Simulation summary

monoclinic Cu3VO6 [C2/m, no. 12] was studied in r²SCAN, where its net magnetization equals 0.40 Bohr magnetons per atom.
tetragonal FePdAs [P4/nmm, no. 129] was studied in PBEsol, where its net magnetization equals 0.32 Bohr magnetons per atom.
monoclinic CrHfO5 [P21, no. 4] was studied in r2SCAN+rVV10, where its net magnetization equals 0.00 Bohr magnetons per atom.
NdFeTe3 [Pmc21] was studied in r2SCAN+rVV10 (remark: 4f moments left out), where its net magnetization equals 0.00 Bohr magnetons per atom.
SrScO [P4/nmm] was studied in r²SCAN (remark: the magnetic order is undecided), where its net magnetization equals 0.04 Bohr magnetons per atom.
Within r²SCAN, tetragonal Ti3CrC [P4/mmm, no. 123] (remark: the magnetic order is undecided) is found to have a net magnetization of 0.16 Bohr magnetons per atom.
tetragonal Cu2Fe3S3 [I-4m2, no. 119] was studied in r²SCAN, where its net magnetization equals 1.25 Bohr magnetons per atom.
Within r²SCAN, tetragonal V4ZnSi3 [I4/mcm, no. 140] (remark: the magnetic order is undecided) is found to have a net magnetization of 0.04 Bohr magnetons per atom.
Within r2SCAN+U, monoclinic MnAlF7 [C2, no. 5] (remark: the magnetic order is undecided) is found to have a net magnetization of 0.33 Bohr magnetons per atom.
Within r²SCAN, NbWCo2 [Pbcm] (remark: the magnetic order is undecided) is found to have a net magnetization of 0.92 Bohr magnetons per atom.
YCr2As3 [P63/mcm] was studied in r2SCAN+rVV10, where its net magnetization equals 1.01 Bohr magnetons per atom.
Within r²SCAN, orthorhombic Sr3Fe2B4C4AsP [Pcca, no. 54] is found to have a net magnetization of 0.00 Bohr magnetons per atom.